First-principles data

## B2 TiPt
DFT (PBE) results
electronic density of states near the Fermi level (within about 0.2 eV): 1.380 states/eV per atom
avg. Fermi velocity vF: 4.008 10⁵ m/s